When an O atom (bonded to 2 In and 1 Ga; 2.51 Å from the defect) at an O vacancy holding two H (charge +2; as one H on metal and a hydroxyl; the missing O was bonded to 1 In and 2 Ga; nearest metals Ga at 1.9 Å, In at 2.2 Å, Ga at 2.5 Å, Ga at 2.8 Å and Ga at 3.6 Å) in amorphous In-Ga oxide (In:Ga = 1:2) is calculated with r2SCAN (remark: not checked against measurements; a learned potential made the glass; without the cell's charged background, about 0.2 eV higher per unit of positive charge; with the core hole its sign may differ), the O 1s BE shift (initial state only) vs. mean O BE of the defect-free film is -0.18 eV and the initial-state O 1s core-level binding energy shift relative to the same atom in the defect-free structure is 0.10 eV.

When Si-substituted AlAs (F-43m, As-site dopant fraction 6.25%, dopant concentration 1.4×10²¹ cm⁻³) (periodic array of neutral dopants, at the undoped r2SCAN lattice, no spin-orbit coupling) is calculated with r2SCAN (remark: the same calculation in HSE06 missed its lab check), the calculated change in the gap between the host-like VBM and CBM on doping is -0.178 eV.

We ran LAK on r2SCAN geometries on a Ga atom (bonded to 4 O; 3.30 Å from the defect) at an O vacancy with one H 4.1 Å away (charge +1; as H on metal; the missing O was bonded to 2 Ga and 1 Zn; the metals nearest to the vacant site are Zn at 2.0 Å, Ga at 2.5 Å, Ga at 3.3 Å, In at 3.6 Å and In at 3.7 Å) in amorphous InGaZnO4 of low density (4.75 g/cm³) (remark: such values missed their lab check; a learned potential made the glass; includes a lasting rearrangement of the glass) and found that its quadrupole interaction constant C_Q of the ⁷¹Ga nucleus is 18.0 MHz.

When Ge(111) terminated with 1 ML Cl (one per top Ge atom) and carrying an extra 9.6 Cl/nm² (1.25 nm² cell) is calculated with rev-vdW-DF2//r2SCAN+rVV10 (remark: a rebuilt layer, which a real surface needn't reach; r2SCAN+rVV10 missed its lab check on level shifts), the modification-induced vacuum level shift, measured against the potential deep inside the slab is 0.45 eV.

When a Li substitutional in cubic diamond (carbon) (charge -1, spin 1, about Cs symmetry, nucleus: C with 3 C at 1.47 to 1.49 Å and 1 Li at 1.68 Å, 2.85 Å from the atom with the most spin) is calculated with PBEsol on HSE06 geometries, the isotropic ¹³C hyperfine coupling constant is 14.3 MHz, the dipolar ¹³C hyperfine coupling constant T (A∥ = a_iso + 2T) is 10.0 MHz and the net unpaired spin inside the atomic Voronoi polyhedron is 0.163 electrons.

When gaseous NiHF (name: fluorohydridonickel) is calculated with binary-encounter-Bethe (BEB) theory on G0W0 levels//ωB97X-D3(BJ) (remark: not checked against measurements), the ionization rate constant Kiz for Maxwellian electrons at Te = 2 eV is 5.3e-17 m³/s, the ionization rate constant Kiz for Maxwellian electrons at Te = 3 eV is 5.8e-16 m³/s, the ionization rate constant Kiz for Maxwellian electrons at Te = 5 eV is 4.7e-15 m³/s and the ionization rate constant Kiz for Maxwellian electrons at Te = 10 eV is 2.8e-14 m³/s.

We ran LAK on r2SCAN geometries on an O atom (bonded to 2 Ga and 1 Zn; 3.72 Å from the defect) at an O vacancy (charge +2; the missing O was bonded to 1 Ga and 3 Zn; nearest metals Zn at 2.2 Å, Zn at 2.4 Å, Zn at 2.8 Å, Ga at 2.9 Å and Ga at 3.1 Å) in amorphous gallium zinc oxide with an atomic Ga:Zn ratio of 1:5 (remark: such values missed their lab check; a learned potential made the glass; includes a lasting rearrangement of the glass) and found that its C_Q(¹⁷O) is 4.69 MHz.

We ran rev-vdW-DF2 on r2SCAN+rVV10 geometries on the reaction Al-O + HBr → Al-Br + H-O of one molecule with one Al-O bond in Al3O3N (amorphous) (at one 1.84 Å bond picked as typical, with the attacked Al bonded to 4 O and 1 N, and the leaving O to 3 Al at angles of 95° and 122° to the bond) (remark: not checked against measurements; a learned potential made the glass; other bonds change too; the search is unsure in glasses with a metal) and found that its energy of the unreacted molecule adjacent to the bond vs. the isolated molecule and guest-free glass is 3.98 eV.

When an O atom (bonded to 3 In and 1 Zn; 3.27 Å from the defect) at interstitial H (charge -1; as a hydroxyl; nearest metals Zn at 2.6 Å, Zn at 2.6 Å, In at 2.6 Å, In at 2.8 Å and In at 2.8 Å) in non-crystalline In–Ga–Zn oxide with [In]:[Ga]:[Zn] = 2:1:3 is calculated with HSE06 on r2SCAN geometries (remark: such values missed their lab check; a learned potential made the glass; it may ionize in a larger cell; metals trap two of the electrons, and in HSE06 such forms are almost never as stable as charge +1; includes a lasting rearrangement of the glass), the C_Q(¹⁷O) is 3.29 MHz.

When Mg substituting for Ga complexed with Te substituting for As in gallium arsenide (GaAs) (charge 0, atom: Mg with 3 As at 2.51 Å and 1 Te at 2.75 Å, part of the defect) is calculated with PBEsol ΔSCF on r2SCAN geometries (remark: such values missed their lab check, which had only other elements; one k-point can split like atoms by about 0.3 eV; the frozen core may make Mg's shifts 10 to 20% too large), the Mg 2p core-level binding energy shift relative to substitutional Mg on the Ga site in charge state -1 is 0.44 eV.

When the reaction NiCp(NO)* → Ni(NO)* + (Cp)* on Al/Ni-terminated NiAl(110) precovered with 12.8 Al per nm² (0.94 nm² cell) is calculated with r2SCAN+rVV10//rev-vdW-DF2 (remark: the same calculation in rev-vdW-DF2 missed its lab check on clean surfaces' barriers; the surface itself rearranges; the clean surface was searched harder than the layer; it binds differently on the clean surface), the change in transition-state energy from the clean surface, with both energies relative to the gas is -2.74 eV.

When ZnO, layered hexagonal, buckling suppressed by constraint, In dopant on 8.33% and compensating V_cation on 4.17% of cation sites (stress-free, one quasi-random Zn42In4O48 cell) is calculated with r2SCAN (remark: not checked against measurements), the cell parameter a is 3.444 Å and the c-axis length is 4.506 Å.